Calculated properties

amorphous phase of In-Ga-Zn-O with 2:3:1 cation stoichiometry, O atom (bonded to 1 In, 2 Ga and 1 Zn; 3.53 Å from the defect) at interstitial H (charge -1; as a hydroxyl; nearest metals Ga at 2.5 Å, In at 2.7 Å, In at 2.8 Å, In at 3.0 Å and Ga at 3.0 Å)
functional: HSE06 on r2SCAN geometries
remark: such values missed their lab check; a learned potential made the glass; it may ionize in a larger cell; metals trap two of the electrons, and in HSE06 such forms are almost never as stable as charge +1
quadrupole coupling C_Q of ¹⁷O: -3.46 MHz

Ni at the coincidence interface of Cu(111) with Ta-terminated trigonal Ta2N(0001), substituting for Cu 1.0 Å from the interface plane, one solute atom per 0.72 nm², matched at 13:9 surface cells, rotated by 13.9°, Ta2N strained by -1.2% and -1.2%
functional: r²SCAN
remark: not checked against measurements; an idealized interface, with no sites tried inside the Ta2N
segregation energy from a substitutional site in bulk Cu (negative if bound): -0.23 eV

charge-neutral 180° domain wall in single-layer SnGeS2 of the SnS type, Ge and S above and Sn and S below, started on a row with a lower metal, two walls per 6 cells
functional: LDA
remark: not checked against measurements; the wall may be at a saddle, and functionals differ widely
wall energy (negative if stripes are preferred): 40.18 meV/Å
peak polar displacement between the walls as a share of the uniform layer's: 0.98

the aqueous cleavage of the Sn-O bond of Sn(OH)2F-OSn(OH)3 (a cluster model of SnO2) by H2O2 (keeping its O-O bond), 3 further explicit waters, etchant at 1 mol/L, a path on which the metal first binds the new group
functional: r2SCAN-D4/SMD//B3LYP-D4
remark: this method missed its lab check; includes the metal's uptake of water; the metal may hold too few waters; forms with a further bridge, which can be much lower, were left out
Gibbs energy of the product complex relative to the separated reactants (25 °C): -80.7 kJ/mol